DFT results

Be on C's site in 4H-SiC [P63mc] (4H polytype, charge -1, spin 1/2, on the quasi-cubic site of C, about Cs symmetry, nucleus: Si with 4 C at 1.89 to 1.91 Å, 3.15 Å from the atom with the most spin) was studied in PBEsol on HSE06 geometries (remark: the isotropic part lacks core polarization), where its Si-29 contact hyperfine constant equals 3.21 MHz and its axial component b of the ²⁹Si hyperfine tensor (A∥ = a + 2b) equals -1.77 MHz.